Na6CdCl8 [Fm-3m] was studied in r²SCAN, where its E$_{form}$ equals -1.96 eV/atom. LiUO$_{3}$ [R3c, no. 161] was studied in r2SCAN+U, where its magnetic moment per atom equals 0.00 Bohr magnetons per atom. RbPrNb2O7 [Imma] was studied in r²SCAN (remark: has imaginary modes), where its min. phonon freq. (imag. as negative) equals -103 cm^-1 and its highest lattice vibrational frequency equals 938 cm^-1. Within r2SCAN and r2SCAN+rVV10, LaInGeS$_{4}$ [P2$_{1}$, no. 4] is found to have a largest component of the Pockels tensor of 3.62 pm/V, a maximum n³r of 67.7 pm/V and a maximum electro-optic figure of merit n³r/ε (ε along the field) of 4.08 pm/V. Within r²SCAN, Cu$_{2}$Cd Laves phase [P6$_{3}$/mmc, no. 194] is found to have a mean vibrational wavenumber of the Cu sublattice of 153 cm^-1 and a mean vibrational wavenumber of the Cd sublattice of 98 cm^-1. Nb$_{2}$B$_{3}$ [Cmcm, no. 63] was studied in r²SCAN, where its average self-force constant of Nb equals 299 N/m and its average self-force constant of B equals 233 N/m. Within r2SCAN+SOC, Li$_{2}$AgSn$_{2}$ [I4$_{1}$/amd, no. 141] (remark: The undoped crystal's own electrons and holes change the coefficient by 10 μV/K or more up to 10²¹ per cm³ at 300 K, up to 10²¹ at 600 K and up to 10²¹ at 900 K, and the second set's often at heavier doping and lower temperature too. Those values hang on the overlap, and on giving electrons and holes the same relaxation time. r2SCAN can close a real gap) is found to have a relaxation-time-normalized electrical conductivity of the undoped crystal at room temperature of 380 ×10¹⁸ per Ω m s, a relaxation-time-normalized electrical conductivity of the undoped crystal at 600 K of 380 ×10¹⁸ per Ω m s and a relaxation-time-normalized electrical conductivity of the undoped crystal at 900 K of 380 ×10¹⁸ per Ω m s. Free carriers (electrons) in MgZrN$_{2}$ [R$\bar{3}$m, no. 166] was studied in HSE06+SOC, where its Seebeck coefficient S at T = 600 K and doping concentration 1e+18 cm⁻³ equals -579 uV/K, its Seebeck coefficient S at T = 600 K and doping concentration 1e+19 cm⁻³ equals -382 uV/K, its Seebeck coefficient S at T = 600 K and doping concentration 1e+20 cm⁻³ equals -194 uV/K and its Seebeck coefficient S at T = 600 K and doping concentration 1e+21 cm⁻³ equals -61 uV/K. Ag$_{3}$SeO$_{3}$F$_{3}$ [R3, no. 146] was studied in HSE06+SOC, where its intrinsic σ/τ along the a axis at 600 K equals 0.0015 ×10¹⁸ per Ω m s, its intrinsic σ/τ along the a axis at 900 K equals 0.055 ×10¹⁸ per Ω m s, its undoped electrical conductivity over relaxation time along the c axis at 600 K equals 0.0014 ×10¹⁸ per Ω m s and its undoped electrical conductivity over relaxation time along the c axis at 900 K equals 0.051 ×10¹⁸ per Ω m s. NiPdSi [P$\bar{6}$2m, no. 189] was studied in r2SCAN+SOC (remark: The undoped crystal's own electrons and holes change the coefficient by 10 μV/K or more up to 10²¹ per cm³ at 300 K, up to 10²¹ at 600 K and up to 10²¹ at 900 K, and the second set's often at heavier doping and lower temperature too. Those values hang on the overlap, and on giving electrons and holes the same relaxation time), where its relaxation-time-normalized electrical conductivity of the undoped crystal at room temperature equals 280 ×10¹⁸ per Ω m s, its relaxation-time-normalized electrical conductivity of the undoped crystal at 600 K equals 280 ×10¹⁸ per Ω m s and its relaxation-time-normalized electrical conductivity of the undoped crystal at 900 K equals 280 ×10¹⁸ per Ω m s. Within HSE06+SOC, p-type transport in Mg$_{3}$Ga$_{2}$Se$_{6}$ [R3, no. 146] is found to have a Seebeck coefficient S at room temperature and doping concentration 1e+18 cm⁻³ of 605 uV/K, a Seebeck coefficient S at room temperature and doping concentration 1e+19 cm⁻³ of 407 uV/K, a Seebeck coefficient S at room temperature and doping concentration 1e+20 cm⁻³ of 213 uV/K and a Seebeck coefficient S at room temperature and doping concentration 1e+21 cm⁻³ of 57 uV/K. Within r²SCAN, Gd$_{6}$MoO$_{12}$ [R$\bar{3}$, no. 148] (remark: without LO-TO splitting) is found to have a top zone-centre optical mode of 747 cm^-1. Within HSE06+SOC, p-type transport in Ba$_{2}$PN$_{3}$ [P$\bar{1}$, no. 2] is found to have a Seebeck coefficient S at T = 900 K and doping concentration 1e+18 cm⁻³ of 776 uV/K, a Seebeck coefficient S at T = 900 K and doping concentration 1e+19 cm⁻³ of 578 uV/K, a Seebeck coefficient S at T = 900 K and doping concentration 1e+20 cm⁻³ of 380 uV/K and a Seebeck coefficient S at T = 900 K and doping concentration 1e+21 cm⁻³ of 184 uV/K. wolframite-type manganese molybdate (at 300 kelvin) was studied in r2SCAN+U, where its phonon thermal conductivity along the a axis equals 4.5 W/mK, its lattice thermal conductivity along the b axis equals 2.7 W/mK and its κ$_{ph}$ ∥ c equals 7.1 W/mK. Within r2SCAN+rVV10, La$_{2}$Hf$_{2}$O$_{5}$Te$_{2}$ [I4/mmm, no. 139] (at 600 kelvin) is found to have an ω at 50% κ$_{ph}$ accumulation of 56 cm^-1 and an ω at 90% κ$_{ph}$ accumulation of 273 cm^-1. K2PtAs2 [Cmcm] (at 300 K) was studied in r2SCAN+rVV10, where its percentage ratio of third-order to harmonic forces under classical thermal sampling equals 23, its four-phonon scattering as a percentage of all scattering of heat-carrying phonons equals 20 and its tunnelling contribution as a percentage of thermal conductivity equals 17.